r2SCAN predicts that Sr4As2ClBr (space group Cmmm) (P2/m order with 62% unlike pairs) has a relative energy vs. the P2/m ordering with 46% heteroatomic pairs of 62.14 meV/atom.

r²SCAN+SOC predicts that Rh$_{3}$CaGe$_{2}$ (space group P6/mmm) has a volume of 17.0 A^3/atom.

r²SCAN+D3(BJ) gives C$_{18}$Br$_{6}$ (space group Fdd2) (at 1.5 GPa) a distance from C to its farthest first-shell neighbor of 1.385 angstrom and a volume strain ε$_{V}$ of -9.366 %.

PET-OMat-S (machine-learned potential) predicts that H$_{4}$MnP$_{3}$NS$_{6}$ (space group R3) has a C$_{44}$ of 4.99 GPa, a Poisson's ratio ν$_{H}$ in the Hill approximation of 0.259, a speed of sound (longitudinal, polycrystalline) of 3.872 km/s, a S-wave velocity of the polycrystalline material of 2.207 km/s and a Debye temperature from elastic constants of 278.7 K.

r2SCAN predicts that InZn$_{2}$Sc$_{3}$ (space group P4/mmm) has a formation energy from the elements of -0.47 eV atom⁻¹.

vdW-DF2 predicts that Cu$_{3}$FrS$_{2}$ (space group P-3m1) (remark: doubtful: it relaxed to a cell whose proportions differ from the given one's by over 8%) has a wavenumber of the lowest-lying optical phonon at the Brillouin zone centre (negative if imaginary) of 50.00 cm⁻¹.

r²SCAN50 gives ordered In$_{0.25}$Al$_{0.75}$As$_{0.5}$Sb$_{0.5}$ (space group P3m1) a calculated min. direct gap of 2.317 eV.

PBEsol predicts that ordered HgAlSe$_{0.5}$Te$_{1.5}$ (space group C2) has a formation energy from the elements of -0.20 eV atom⁻¹.

HSE06+D3(BJ) gives NbTi$_{2}$S$_{3}$Te$_{3}$ (space group P3m1) (on the lattice of Hf2NbS3Te3) a calculated bandgap of 0.00 eV.

r2SCAN predicts that Li$_{2}$Pd$_{5}$Sb (space group I4/mmm) (on the lattice of Pd5Cu2Sb) has an electronic density of states near the Fermi level (within about 0.2 eV) of 0.368 states/eV per atom.

LMBJ gives MgCdZnSnS4 (space group I-4) a calculated bandgap of 1.84 eV.

rev-vdW-DF2 gives AuK$_{5}$As$_{2}$ (space group R-3m) (remark: doubtful: it includes the strain energy of another functional's geometry) a formation energy from the elements of -0.48 eV atom⁻¹.